HfTaNbC3 (P3m1), neutral Ta vacancy (site 1 of 2), 48-atom cell by r2SCAN -> mean radial shift ⟨Δr⟩ of the defect's first neighbours (negative if inward) 0.046 Å, maximum atomic displacement in the host lattice 0.082 Å
trigonal Ni2AuSn2 (P3m1), neutral V_Au defect, supercell size: 30 atoms, reference: pure elements by r2SCAN -> defect formation enthalpy ΔHf 0.81 eV
tetragonal ScZr4Ru5(110) (P4/mmm), 9.1 Å thin film by PBEsol -> N(E) within ~0.2 eV of EF 0.881 states/eV per atom
orthorhombic BeZn3Te2S2 (Cmm2) by r2SCAN -> hole effective mass (harmonic mean over directions) 0.345 mₑ, Voigt–Reuss–Hill shear modulus 34.09 GPa, Hill-averaged Young's modulus 87.01 GPa, max. Γ phonon freq. (computed cell) 466.7 cm-1, alloy formation enthalpy from the P-43m parent compounds BeZn3Te4 and BeZn3S4 75.04 meV/atom, Voigt-Reuss-Hill Poisson ratio ν_VRH 0.276
orthorhombic In2AlBAs4 (Amm2) by HSE06 -> calculated band gap 0.25 eV
trigonal CsRhSe2(11-20) (P-3m1), 9.7 Å thin film by r2SCAN -> E_vac − E_CBM 2.60 eV
tetragonal LaMn2BSi2 (P4/mmm), N_B defect, 1 of 4 replaced by HSE06 (remark: doubtful: it includes the strain energy of another functional's geometry) -> substitutional energy -5.83 eV
BaSr, (10-10) film, ~11 Å thick, outermost Ba replaced by Eu by HSEsol -> WF 2.58 eV
rhombohedral Cd3Zn4Te7 (R3m) by PBEsol -> heat of formation -0.37 eV atom⁻¹
hexagonal Cr4AuGaC2 (P-6m2) by r2SCAN -> heat of formation 0.05 eV atom⁻¹
Ca4MgIn3 (R-3m), Sn substituting for Mg, 1 in 4 by HSE06 -> N(E) within ~0.4 eV of EF 0.399 states/eV per atom
Nb6WPt (I4/mmm), (100) surface, 6.9 Å film by r2SCAN -> WF 4.40 eV
trigonal Pd7Ag2(11-20) (P-31m), 9.6 Å thin film by PBEsol -> WF 5.00 eV
tetragonal Hf2RhZn (P4/mmm) by r2SCAN -> N(E) within ~0.2 eV of EF 0.545 states/eV per atom, mean magnitude of the group velocity on the Fermi surface 4.526 10⁵ m/s
Ti2PtAgAl2 (P-6m2), (11-20) surface, 8.8 Å film by PBEsol -> WF 4.73 eV
cubic CdAuIn (F-43m) by PET-OMat-S (machine-learned potential) -> volume per atom 24.1 Å³/atom
Zn3N2 (Ia-3), Al substituting for Zn, 1 in 24 by r2SCAN -> unit-cell edge length a 9.724 Å, ⟨dNN⟩ (dopant site, 4-fold coordination) 1.922 Å, lattice volume change on a per-atom basis 0.259 %
orthorhombic CsK2CdF5 (Immm), neutral K_Cs defect, cell size N_atoms = 36 by HSE06 -> calculated maximum gap around the Fermi energy 6.308 eV, calculated energy gap between occupied and unoccupied states 6.308 eV
triclinic GeC2Sn3Si2 (P1) by PBEsol -> volume per atom 19.2 Å³/atom
monoclinic In6GaTe4Se3 (Cm), Cl_Se defect (site 3 of 3), 1 of 9 replaced by r2SCAN -> N(E) within ~0.4 eV of EF 0.401 states/eV per atom
Ru3IrNiAl5 (P4mm), Fe substituting for Ni, 1 in 4 by r2SCAN (remark: doubtful) -> cell spin magnetic moment 2.93 Bohr magnetons, largest single-site spin moment (m_max) 2.656 Bohr magnetons
trigonal BaCaCu2Si2(11-20) (P-3m1), 8.2 Å thin film by PBEsol -> WF 3.48 eV
orthorhombic Na4MgZnCl4Br4 (Immm) by r2SCAN -> heat of formation -1.83 eV atom⁻¹
trigonal Ag7Cu2(10-11) (P-3m1), 9.7 Å thin film by r2SCAN -> ⟨dNN⟩ 2.693 Å, vertical distance between the film's topmost and bottommost nuclei 9.654 Å, minimum interatomic distance 2.398 Å
LaB2C (R-3m) by PET-OMat-S (machine-learned potential) -> volume per atom 12.8 Å³/atom
tetragonal Hf3Co2Cu (P4/mmm), Fe_Cu defect, 1 of 4 replaced by PBEsol (remark: doubtful: the cells may be in different spin or electronic states, so their differences needn't come from the stated change) -> substitutional energy -0.31 eV
monoclinic MnPtSe4 (C2/m), vanadium substitutional on Mn, 1 of 6 replaced by r2SCAN (remark: not the ground state; doubtful: the moment doesn't fit the electron count, so bands are partly filled on this k-mesh) -> cell spin magnetic moment 16.74 Bohr magnetons, largest single-site spin moment (m_max) 3.437 Bohr magnetons
In3AlSb4 (R3m), Si substituting for Sb (site 4 of 4), 1 in 16 by r2SCAN -> unit-cell edge length a 4.533 Å, unit cell dimension c 44.68 Å, ⟨dNN⟩ (dopant site, 4-fold coordination) 2.595 Å, lattice volume change on a per-atom basis -1.707 %
orthorhombic Ba2Au4ZnGa3 (C222), Si_Ga defect (4-fold site), 1 of 9 replaced by optPBE-vdW (remark: doubtful: it includes the strain energy of another functional's geometry) -> substitutional energy 0.34 eV
tetragonal NbFeNiGa (I-4m2), Pt_Fe defect, 1 of 8 replaced by LDA (remark: doubtful: it includes the strain energy of another functional's geometry) -> substitutional energy -0.33 eV
hexagonal Y3Ni2CuAl3 (P-62m) by MACE-MPA-0 (machine-learned potential) -> heat of formation -0.55 eV atom⁻¹
hexagonal Laves phase LuRe2(10-10), 4.6 Å thin film by PET-OMat-S (machine-learned potential) -> surface energy σ 2.32 J/m^2